Computed values

When MnCmGeO<sub>5</sub> (P-1) is calculated with r2SCAN+U, the effective mass of holes at 9° to the b-axis is 1.5 mₑ, the hole effective mass at 15° from the normal to the bc plane is 4.2 mₑ and the hole eff. mass (20° from [10−1]) is 9.0 mₑ. We ran r2SCAN on kyanite-type Al2GeO5 (P-1) and found that its hole mass 10° off the (010) normal is 1.6 mₑ, its effective mass of holes at 21° to the c-axis is 3.8 mₑ and its valence-band hole effective mass at an angle of 19° to a is 7.4 mₑ. We ran r2SCAN on Li<sub>2</sub>PbNpS<sub>4</sub> (P2/m) and found that its m<sub>h</sub> at 8° to the (001) plane normal is 0.41 mₑ, its effective hole mass parallel to b is 1.8 mₑ and its valence-band hole effective mass at an angle of 8° to a is 2.9 mₑ. We ran r2SCAN on Li<sub>5</sub>GeP<sub>3</sub> (P2<sub>1</sub>/c) and found that its effective hole mass parallel to b is 0.39 mₑ, its hole effective mass at 6° from the normal to the bc plane is 1.2 mₑ and its effective mass of holes at 6° to the c-axis is 1.9 mₑ. When LaC2BrO6 (C2/c) is calculated with r2SCAN, the hole effective mass perpendicular to the ab plane is 12 mₑ, the m*<sub>h</sub>,a is 30 mₑ and the effective hole mass parallel to b is 45 mₑ. We ran r2SCAN on La<sub>6</sub>MnGe<sub>2</sub>S<sub>14</sub> (P3) and found that its basal-plane hole effective mass is 7.1 mₑ and its hole effective mass along c is 8.8 mₑ. We ran r2SCAN on LiCa<sub>2</sub>ReN<sub>4</sub> (P2<sub>1</sub>/m) and found that its effective hole mass parallel to b is 0.72 mₑ, its m<sub>h</sub> at 5° to the (001) plane normal is 3.2 mₑ and its valence-band hole effective mass at an angle of 5° to a is 4.0 mₑ. We ran r2SCAN+rVV10 on C15H19ClO3 (P-1) and found that its hole eff. mass (2° from [101]) is 36 mₑ. We ran r2SCAN+rVV10 on TlLuGeS<sub>3</sub> (P2<sub>1</sub>/m) and found that its effective hole mass parallel to b is 0.32 mₑ, its valence-band hole effective mass at an angle of 6° to a is 0.54 mₑ and its m<sub>h</sub> at 6° to the (001) plane normal is 1.1 mₑ. When Na<sub>2</sub>SrBe<sub>2</sub>F<sub>8</sub> (R-3m) is calculated with r2SCAN, the basal-plane hole effective mass is 4.2 mₑ and the hole effective mass along c is 25 mₑ. When UTe4Br5 (P-1) is calculated with r2SCAN+rVV10, the valence-band hole effective mass at an angle of 2° to a is 3.4 mₑ and the hole mass 6° off the (010) normal is 12 mₑ. We ran r2SCAN+rVV10 on C30H24N4 (P-1) and found that its m*<sub>h</sub>,a is 10 mₑ. We ran r2SCAN+rVV10 on C8H10FN3O5 (P21) and found that its effective hole mass parallel to b is 14 mₑ, its hole eff. mass (10° from [101]) is 14 mₑ and its hole eff. mass (27° from [10−1]) is 20 mₑ. When beta-iron(II) molybdate is calculated with r2SCAN+U, the effective hole mass parallel to b is 4.1 mₑ and the hole eff. mass (25° from [101]) is 12 mₑ. We ran r2SCAN+rVV10 on C<sub>14</sub>H<sub>16</sub>CdCl<sub>4</sub>N<sub>2</sub> (P2<sub>1</sub>/c) and found that its hole effective mass along c is 28 mₑ. When Gd3ZnAlS7 (P63) is calculated with r2SCAN, the basal-plane hole effective mass is 0.93 mₑ and the hole effective mass along c is 2.5 mₑ. We ran r2SCAN+rVV10 on CsH<sub>4</sub>I<sub>3</sub> (C2/m) and found that its hole eff. mass (17° from [101]) is 0.70 mₑ, its effective hole mass parallel to b is 1.5 mₑ and its effective mass of holes at 24° to the c-axis is 11 mₑ. We ran r2SCAN+U on AcMo(BO<sub>3</sub>)<sub>2</sub> (R-3) and found that its basal-plane hole effective mass is 2.6 mₑ and its hole effective mass along c is 2.6 mₑ. We ran r2SCAN+rVV10 on K<sub>2</sub>TbTmTe<sub>4</sub> (P2/m) and found that its m*<sub>h</sub>,a is 0.37 mₑ, its effective hole mass parallel to b is 0.37 mₑ and its hole effective mass perpendicular to the ab plane is 2.3 mₑ. When cesium auride oxide (P6<sub>3</sub>/mmc) is calculated with r2SCAN+rVV10, the basal-plane hole effective mass is 15 mₑ and the hole effective mass along c is 14 mₑ. When LaInS<sub>2</sub> (P6<sub>3</sub>/mmc) is calculated with r2SCAN+rVV10, the basal-plane hole effective mass is 0.58 mₑ and the hole effective mass along c is 0.28 mₑ. When CsRbNaBP<sub>2</sub> (C2/m) is calculated with r2SCAN+rVV10, the effective hole mass parallel to b is 1.2 mₑ, the hole eff. mass (7° from [101]) is 3.4 mₑ and the hole eff. mass (8° from [10−1]) is 15 mₑ. We ran r2SCAN+U on GeVF5 (C2/c) and found that its hole effective mass at 11° from the normal to the bc plane is 1.8 mₑ, its effective hole mass parallel to b is 9.4 mₑ and its effective mass of holes at 11° to the c-axis is 22 mₑ. We ran r2SCAN+U on La2CoGeO6 (P21/c) and found that its m<sub>h</sub> at 11° to the (001) plane normal is 2.4 mₑ, its effective hole mass parallel to b is 3.7 mₑ and its valence-band hole effective mass at an angle of 11° to a is 5.3 mₑ.